Relaxed structures from a DFT study of interstitial H near the interface of amorphous Al2O3 on amorphous SiO2

They can include metastable forms and reference structures, such as a clean host or a free molecule. Learned potentials proposed many of the starting structures, and made any amorphous part.

A periodic cell (Al104HO296Si70, charge -1), relaxed in HSE06:
471
Lattice="11 11 0 -11 11 0 0 0 24.3453" pbc="T T T"
Al 2.354 19.416 0.045
Al 2.512 2.895 0.15
Al 2.383 8.441 0.086
Al -5.617 11.992 0.125
Al 5.366 12.044 0.088
Al 2.485 13.91 0.15
O 2.858 17.346 0.21
O 2.89 6.334 0.256
Si -3.867 7.433 0.277
Si 7.103 7.44 0.281
O 4.183 8.758 0.347
O 1.039 1.952 0.366
Si -2.101 5.169 0.425
O -6.845 8.719 0.372
O 1.028 12.967 0.376
Si -2.132 16.171 0.43
O -6.887 13.167 0.504
O 4.059 13.165 0.506
O -8.669 10.297 0.603
O 2.355 10.325 0.621
Al 5.99 15.819 0.586
Al -5.03 15.857 0.615
Al 0.834 11.225 0.749
Al -10.172 11.224 0.771
Al -0.502 13.812 0.848
Al -0.485 2.814 0.861
O -3.361 4.377 1.148
O -4.935 6.548 1.185
O 6.043 6.573 1.213
O -1.527 12.506 1.211
O 9.456 12.535 1.218
O -3.378 15.37 1.161
Al -1.173 18.79 1.235
Al -1.151 7.77 1.293
O -2.91 8.317 1.289
O 8.07 8.317 1.288
Al -7.204 10.043 1.596
Al 3.823 10.072 1.597
O -1.448 17.056 1.641
O -1.456 6.037 1.671
O 1.904 8.027 1.748
O -5.873 11.192 1.74
O 5.157 11.23 1.712
O 1.842 18.998 1.698
O 2.637 3.645 1.79
O 2.632 14.699 1.776
Al 2.378 17.325 1.941
Al 2.388 6.343 1.967
O -5.576 15.121 2.101
O 5.431 15.105 2.076
Al -6.817 13.934 2.184
Al 4.166 13.945 2.174
O -0.076 3.54 2.418
O -0.09 14.554 2.399
O -10.39 10.87 2.526
O 0.604 10.872 2.512
Al -2.501 12.261 2.575
Al 8.509 12.27 2.593
O -0.492 19.537 2.611
O -0.475 8.543 2.652
O -3.517 10.836 2.801
O 7.491 10.845 2.803
Al -5.568 6.769 2.921
Al -3.593 9.092 2.862
Al 7.403 9.103 2.862
Al 1.264 9.214 2.901
Al 1.247 20.195 2.878
Al -3.869 4.118 2.995
Al -0.675 5.141 3.004
O 1.199 5.528 2.96
Al 5.427 6.788 2.956
O -5.19 8.447 2.99
O 5.803 8.468 3.009
Al -3.88 15.115 3.007
Al -0.686 16.154 2.987
O 1.186 16.538 2.952
O -3.924 13.272 3.089
O 7.085 13.28 3.099
Al 1.524 3.681 3.208
O 3.687 6.439 3.223
O -7.941 9.877 3.178
O 3.081 9.921 3.183
Al 1.51 14.69 3.195
O 3.683 17.436 3.186
Al -5.079 11.856 3.263
Al 5.923 11.875 3.255
O -6.586 12.983 3.641
O 4.406 12.996 3.631
O -2.244 4.385 3.698
O -2.248 15.392 3.688
Al 0.315 0.879 3.938
O 1.648 1.998 3.929
O -4.643 5.604 3.931
Al 0.305 11.885 3.92
O 1.642 13.005 3.903
O -4.633 16.614 3.946
O -1.416 12.36 3.98
O 9.595 12.356 3.994
O -2.607 8.393 4.11
O 8.392 8.395 4.105
O -0.827 6.265 4.337
O -0.837 17.267 4.326
Al -0.806 18.995 4.339
Al -0.793 7.995 4.362
O 2.752 15.073 4.441
O 2.763 4.066 4.455
O 0.995 8.56 4.542
O 0.976 19.55 4.518
Al -7.141 10.282 4.684
Al 3.87 10.301 4.692
O -5.458 10.83 4.686
O 5.55 10.856 4.686
Al 3.033 5.749 4.805
Al 3.029 16.755 4.779
Al -7.845 13.335 4.999
Al 3.145 13.344 4.989
Al -1.868 16.187 5.345
Al -1.594 2.386 5.421
O -0.141 3.341 5.411
Al -1.87 5.19 5.351
Al -1.597 13.373 5.419
O -0.138 14.32 5.415
O -10.754 10.891 5.463
O 0.234 10.904 5.455
O -7.441 8.803 5.622
O 3.574 8.814 5.621
O -8.008 11.526 5.607
O 2.987 11.543 5.605
O 4.415 5.704 5.836
Al -4.783 5.941 5.759
Al -3.112 8.212 5.814
Al 7.897 8.213 5.813
O 4.402 16.711 5.822
Al -4.772 16.936 5.773
O -3.006 6.387 6.003
Al 1.895 8.327 5.986
O -2.991 17.387 6.019
Al 1.873 19.329 5.972
O -2.63 3.652 6.071
O -3.03 10.038 6.12
O 7.979 10.04 6.115
O -2.629 14.649 6.063
O 1.994 17.59 6.124
O 2.01 6.59 6.157
O -4.896 7.727 6.18
O 6.117 7.724 6.175
O -1.164 8.345 6.197
Al -4.5 11.028 6.228
Al 6.511 11.036 6.226
O -1.159 19.34 6.189
Al -1.312 10.432 6.443
Al 9.695 10.436 6.441
Al -9.407 11.145 6.591
Al 1.584 11.157 6.58
O -4.436 12.667 6.599
O 6.568 12.669 6.617
O -0.712 5.486 6.738
O -1.511 12.237 6.747
O 9.501 12.24 6.741
O -7.465 13.952 6.695
O 3.522 13.964 6.688
O -0.698 16.477 6.726
Al -6.272 8.527 6.899
Al 4.742 8.527 6.891
Al -0.019 3.939 7.025
Al -0.024 14.923 7.028
O -4.896 15.588 7.028
O 6.091 15.594 7.015
Al -3.889 14.163 7.157
Al 7.105 14.174 7.157
Al 4.344 4.543 7.275
O 1.696 9.525 7.349
O -5.406 10.001 7.268
O 5.611 9.997 7.26
Al 4.334 15.55 7.267
O -9.313 9.509 7.355
Al -1.187 6.916 7.626
Al -1.185 17.906 7.611
O 1.269 1.454 7.698
O 1.553 4.232 7.674
O 1.262 12.459 7.699
O 1.543 15.232 7.684
Al 1.836 16.943 7.839
Al 1.845 5.94 7.89
Al 2.515 2.804 8.241
O -0.888 10.483 8.183
O 10.117 10.485 8.179
Al 2.514 13.809 8.248
Al -0.491 1.318 8.326
O 3.56 5.862 8.338
Al -0.494 12.313 8.332
O 3.538 16.873 8.331
O -0.871 3.115 8.368
O -0.875 14.109 8.378
O 0.451 6.966 8.469
O -2.257 8.126 8.511
O -7.01 8.751 8.525
O 4.004 8.752 8.517
O 0.462 17.957 8.462
O -2.236 19.115 8.513
O -2.299 5.708 8.748
O -2.284 16.695 8.747
Al -8.576 9.38 9.021
Al 2.441 9.399 9.002
Al -5.301 9.61 9.008
Al 5.71 9.601 9.001
O -3.641 14.289 8.958
O 7.356 14.308 8.954
O -6.741 14.608 8.982
O 4.255 14.622 8.975
Al -2.078 9.715 9.222
Al 8.933 9.709 9.217
Al -2.025 4.059 9.326
O -3.691 10.39 9.335
O 7.319 10.377 9.327
Al -2.028 15.047 9.338
Al -3.27 7.008 9.408
Al -3.248 17.997 9.409
O -4.794 7.921 9.625
O 6.227 7.907 9.615
O -5.954 11.111 9.733
O 5.057 11.114 9.709
Al -5.165 14.635 9.843
Al 5.832 14.652 9.84
O 1.928 2.722 9.928
O 1.934 13.721 9.939
O -8.582 10.854 9.971
O 2.429 10.869 9.958
Al 3.73 5.316 10.12
O 1.755 5.456 10.126
Al 3.719 16.332 10.121
O -0.169 1.033 10.161
Al 0.677 6.887 10.249
O -0.173 12.032 10.17
O 1.758 16.444 10.172
Al 0.68 17.867 10.241
O 1.905 8.213 10.268
O 1.891 19.201 10.309
O -5.373 16.274 10.398
O 5.615 16.294 10.39
Al -4.343 11.634 10.538
Al 6.665 11.637 10.511
O -1.481 9.868 10.825
O 9.528 9.865 10.821
Al -9.427 12.238 10.81
Al 1.574 12.235 10.812
O -1.232 4.163 10.869
O -2.717 12.213 10.932
O 8.291 12.216 10.899
O -1.269 15.146 10.896
O -3.229 6.762 11.135
O 4.016 6.858 11.085
Al -6.99 10.821 11.12
Al 4.025 10.834 11.1
O -5.085 13.401 11.121
O 5.913 13.398 11.1
O -3.215 17.733 11.136
O 4 17.862 11.118
Al 1.508 3.959 11.247
Al -5.145 6.969 11.228
Al 5.865 6.955 11.211
O -0.689 7.268 11.181
Si -1.353 11.411 11.198
Si 9.649 11.412 11.184
O -0.681 18.24 11.185
Al 1.538 14.949 11.28
Si 2.95 7.977 11.569
Si 2.926 18.969 11.622
O 3.306 4.157 11.672
O 3.336 15.143 11.68
O 3.712 9.31 11.828
O -7.322 9.311 11.876
O 5.804 10.916 11.936
O -5.209 10.91 11.959
Si -1.954 7.085 12.146
O -7.936 11.97 12.069
O 3.07 11.959 12.071
Si -1.945 18.059 12.149
O 0.929 2.371 12.173
O -3.417 3.97 12.21
O 0.939 13.361 12.184
O -3.435 14.976 12.291
Si -1.838 4.293 12.364
Si -1.851 15.274 12.398
O 0.881 4.971 12.546
Si 6.44 13.945 12.596
Si -4.595 13.954 12.627
O 0.922 15.941 12.605
O 2 7.371 12.692
O -0.808 11.612 12.703
O 10.183 11.619 12.691
O -4.995 7.742 12.801
O 6.011 7.745 12.773
O 1.999 18.361 12.774
O -1.762 5.75 13.023
O -1.738 16.737 13.048
O -2.428 19.227 13.149
O -2.437 8.247 13.152
Si -0.231 2.01 13.29
Si 3.667 4.031 13.275
Si -0.215 12.997 13.307
O 5.319 14.847 13.331
O -5.729 14.862 13.337
Si 3.718 15.013 13.276
O -1.284 3.194 13.373
O -1.272 14.18 13.4
Si 1.605 6.009 13.516
Si -4.937 11.226 13.523
Si 6.09 11.229 13.498
O -4.182 12.677 13.535
O 6.859 12.671 13.502
Si 1.66 16.966 13.572
Si -7.789 12.103 13.704
Si 3.235 12.09 13.704
Si -3.932 8.385 13.822
Si 7.07 8.385 13.795
O 3.016 5.313 14.022
O -7.917 13.689 13.99
O 3.118 13.678 13.991
O 3.094 16.299 14.036
O -4.145 9.991 14.14
O 6.881 9.99 14.11
O -6.381 11.49 14.193
O 4.651 11.488 14.18
O -8.904 11.212 14.438
O 2.126 11.198 14.447
O 0.611 6.538 14.635
O 0.123 1.749 14.828
O 0.153 12.732 14.842
O 0.721 17.377 14.794
O 7.001 7.682 15.245
O -3.97 7.681 15.271
Si 1.065 11.637 15.596
Si -9.965 11.659 15.583
O -1.313 5.461 16.118
Si -0.107 6.539 16.074
O 0.241 10.403 16.174
Si 0.02 17.515 16.223
O 0.22 21.411 16.15
O -0.71 8.019 16.4
O -0.601 18.995 16.419
O -1.157 16.426 16.459
Si 6.838 7.768 16.847
O -9.176 12.382 16.759
O 1.87 12.376 16.758
Si -4.078 7.741 16.882
O 1.085 6.247 17.097
O -5.553 7.206 17.299
O 5.386 7.197 17.255
O -3.874 9.325 17.329
Si -0.328 9.332 17.254
O 7.08 9.335 17.298
O 1.157 17.294 17.332
Si -0.287 20.342 17.25
O -2.98 3.846 17.518
Si -2.163 5.297 17.516
O 8.14 12.073 17.508
O -3.198 17.666 17.53
O -3.132 6.619 17.554
O -2.863 12.141 17.605
O 1.69 14.758 17.738
Si -2.15 16.471 17.748
O 1.53 3.773 17.761
O 3.188 8.251 17.89
O -2.783 14.961 17.903
O -7.723 8.334 17.952
O 9.442 9.895 18.05
Si 7.961 10.511 18.044
Si 1.789 2.248 18.105
O -1.554 9.977 18.072
Si -3.054 10.539 18.085
Si 1.882 13.215 18.115
Si 1.716 5.31 18.237
O 3.326 5.637 18.181
Si 4.165 7.015 18.272
Si -6.748 7.092 18.338
Si 1.857 16.249 18.321
O 3.414 16.692 18.342
O 0.725 8.968 18.399
Si 7.934 13.478 18.387
O 0.782 20.026 18.4
Si -2.974 13.485 18.573
O -1.111 5.322 18.678
O -7.769 13.043 18.819
Si 2.217 8.977 18.94
O 3.305 13.012 18.858
Si -8.744 9.014 18.998
O 6.457 13.195 19.045
O -1.294 16.985 19.029
O 0.69 1.6 19.126
O 2.675 10.504 19.055
O 0.756 12.623 19.139
O -4.456 13.3 19.226
O -8.323 10.515 19.308
O -3.813 10.746 19.517
O 7.296 10.723 19.516
O -2.06 2.585 19.671
O 1.087 5.58 19.68
O 4.647 7.165 19.829
Si 3.344 11.722 19.841
O -1.919 13.414 19.826
O 1.097 16.261 19.759
O -6.262 7.251 19.892
H -1.004 7.326 19.882
Si -7.731 11.868 19.928
Si 6.328 11.921 20.049
Si -4.689 11.973 20.145
Si -0.481 5.988 20.208
O 4.839 11.339 20.168
O -6.223 11.559 20.295
Si -0.364 16.709 20.326
O 2.345 19.111 20.345
O 2.363 8.224 20.363
Si 0.804 12.291 20.742
Si 0.708 1.544 20.758
Si -1.526 3.358 21.024
O -1.549 4.934 20.998
Si -7.34 7.511 21.077
Si 3.646 7.524 21.062
O 2.377 12.057 21.121
O -1.249 15.633 21.143
O -0.108 11.063 21.221
O -8.709 12.34 21.156
Si -1.346 14.048 21.217
O 0.016 2.884 21.296
O -0.118 0.333 21.406
O -0.111 17.855 21.4
O 6.631 12.378 21.537
O 0.178 13.569 21.493
O -4.302 12.319 21.644
O 0.162 6.463 21.75
O 3.344 17.191 21.935
O 3.369 6.227 21.967
O 4.381 8.618 22.009
O -6.709 8.608 22.08
O -0.943 8.827 22.106
O -1.056 20.075 22.064
O -2.419 2.863 22.297
Si -0.875 10.377 22.491
O -2.259 13.614 22.471
Si 10.046 10.595 22.578
Si -0.038 18.929 22.593
Si 0.131 7.729 22.674
O -2.366 10.989 22.698
Si 7.692 12.593 22.715
O 8.593 11.257 22.787
Si -3.213 12.352 22.812
O 1.609 8.361 22.938
O 1.486 19.352 22.928
O 2.502 4.069 23.282
Si 3.413 5.382 23.33
Si 5.052 9.175 23.329
O 2.476 15.072 23.265
Si 3.41 16.369 23.317
Si -5.967 9.151 23.368
O -5.925 10.722 23.375
O 5.127 10.748 23.35
O -4.546 8.393 23.56
O 6.469 8.408 23.551
O -6.048 15.929 23.624
O 4.941 15.925 23.617
O -2.966 6.277 23.907
O -0.146 10.54 23.904
O -3.038 17.245 23.91
O -0.598 18.443 24.03
O -0.237 21.515 24.008
O 6.829 12.861 24.063
O -1.022 4.161 24.244
O -0.378 7.447 24.195
O -4.042 12.603 24.177
O -1.042 15.175 24.238
